First-principles data

Task: estimate the DFT (r2SCAN) result for SnMnCs2Te4 (Fddd, #70) (+3.6% uniaxial deformation along [010]).
Answer: net spin moment 0.6 μB/atom

Task: estimate the hybrid DFT (HSE06) result for Pr2O3 (P-3m1, #164) (-0.5% uniaxial deformation along [0001]).
Answer: net spin moment 0.8 μB/atom

Task: estimate the PBE+D3(BJ) result for TiCl3 (P-31m, #162).
Answer: net spin moment 0.2 μB/atom

Q: What does DFT (PBEsol) give for Cr2Se3 (R-3, #148) (+1.5% uniaxial deformation along [0001])?
A: The net spin moment is 0.0 μB/atom.

Task: estimate the vdW-DF-cx result for FeBi2RuO6 (C2/m, #12).
Answer: net spin moment 0.4 μB/atom

Task: estimate the DFT (PBEsol) result for TaCrTe4 (Cmmm, #65).
Answer: net spin moment 0.5 μB/atom

Q: What does DFT (PBEsol) give for VMnN2 (R-3m, #166)?
A: The net spin moment is 0.8 μB/atom.

Q: What does AM05+U give for Ti2PbEuO6 (I-42m, #121)?
A: The net spin moment is 0.7 μB/atom.

Q: What does DFT (PBEsol) give for CuCr2S4 (P2/m)?
A: The net spin moment is 0.7 μB/atom.
Experimentally, CuCr2S4 (spinel, Fd-3m) has a saturation moment per atom of 0.654 μB (4 K).

Task: estimate the PBE+D3(BJ) result for WVS4 (R3m).
Answer: net spin moment 0.1 μB/atom

Task: estimate the DFT (r2SCAN) result for PtMn3 (P-4m2, #115) (-2.25% biaxial strain in (001), no Poisson relaxation).
Answer: net spin moment 0.0 μB/atom

Q: What does DFT (PBEsol) give for Ba2HfVS6 (P-3m1)?
A: The net spin moment is 0.0 μB/atom.